Calculated properties

Task: estimate the MACE-MPA-0 (machine-learned potential) result for PdCo3 [C2/m, No. 12] (biaxially strained by +1.5% in the (001) plane).
Answer: E_strain 5.698 meV/atom and average in-plane stress (tensile positive) 4.797 GPa

Task: estimate the r2SCAN result for CoVSi [F-43m, No. 216] (remark: without LO-TO splitting).
Answer: highest optical phonon frequency at Γ 373 1/cm

Task: estimate the PBE result for TiSnBa2O6 [Fm-3m, No. 225].
Answer: cell volume per atom 13.7 Å³/atom

Task: estimate the AM05 result for NiCo3Mn [R3m, No. 160].
Answer: density of electronic states g(E) within roughly 0.2 eV on either side of the Fermi level 1.377 states/eV per atom, electron spin polarization in an energy window around EF -20.19 % and maximum local spin moment 1.529 μB

Q: What does PBE give for Sn3Ge5 [P3m1] (+0.5% biaxial strain in the (0001) plane)?
A: The E_strain is 0.497 meV/atom and the average in-plane stress (tensile positive) is 0.550 GPa.

Task: estimate the WC result for AuInO [P4/mmm, No. 123] (remark: doubtful: it relaxed to a cell whose proportions differ from the given one's by over 8%; without LO-TO splitting).
Answer: highest optical phonon frequency at Γ 304 1/cm

Q: What does GFN1-xTB (tight binding) give for Al4P2AsSb [R3m, No. 160]?
A: The polycrystalline shear modulus in the Voigt-Reuss-Hill approximation is 16.70 GPa, the modulus of elasticity (Hill average) is 46.38 GPa, the c11 is 108.3 GPa, the c12 is 60.21 GPa, the c13 is 39.95 GPa and the c33 is 127.8 GPa.

Task: estimate the PBE result for Mn2TmGeC [Cmcm, No. 63].
Answer: cell volume per atom 14.0 Å³/atom

Q: What does PBEsol give for HfSi3C4 [R3m, No. 160]?
A: The cell volume per atom is 11.6 Å³/atom.

Q: What does PBE give for Ga2PAs [P3m1]?
A: The calculated bandgap is 0.90 eV.
Measurements on GaP0.5As0.5 (alloy, F-43m) find a band gap of 2.05 eV.

Task: estimate the MACE-MPA-0 (machine-learned potential) result for Co3Ir3MoTa [Amm2, No. 38].
Answer: minimum optical phonon frequency ω_min at the Γ point (imaginary modes negative) 90.80 1/cm

Q: What does PBEsol give for CdZnSSe [Pmc21] (-1.2% uniaxial strain along [010])?
A: The E_strain is 0.720 meV/atom and the longitudinal stress in uniaxial tension (+) or compression (−) is -0.756 GPa.